Crystal, System, Theory, Remark, Result
CO2* on the N-terminated ε-TaN(10-11) surface, -, optB88-vdW//rev-vdW-DF2, the same calculation in rev-vdW-DF2 missed its lab check, "adsorbate binding energy (negative = attractive) -2.61 eV; formation energy referenced to gas-phase H2O, CH4 and H2 -0.73 eV"
"Sn(NMe2)4 adsorbed on Si0.5Ge0.5(100)-(2×1), with one H on each dimer atom", molecularly adsorbed at 0.82 per nm², RPBE-D3//r²SCAN+rVV10, "not checked against measurements; one random arrangement of the alloy; at best metastable, as a reacted form is lower in r2SCAN+rVV10", "electronic adsorption energy ΔE_ads, exothermic negative -0.61 eV"
atomic N on the mono-H Si(100) 2×1 dimer surface, 0.85 adsorbates per nm², RPBE-D3//r²SCAN+rVV10, "not checked against measurements; the gap nearly closes, so it's sensitive to the cell and method; a bond of the surface opens", "electronic adsorption energy ΔE_ads, exothermic negative -4.60 eV; E(adsorbate/surface) − E(surface) − ½E(N2) 0.46 eV"
"AlCl3 adsorbate on the (110) face of fluorinated rutile GeO2, 5.6 terminal F/nm² and 5.6 bridging F/nm²", molecularly adsorbed at 0.93 per nm², HSE06-D3//r²SCAN+rVV10, "not checked against measurements; the gap nearly closes, so it's sensitive to the cell and method; depends on the slab's thickness; counts from the monomer, though the vapour can be largely dimers; at best metastable, as a reacted form is lower in r2SCAN+rVV10", "electronic adsorption energy ΔE_ads, exothermic negative -1.00 eV"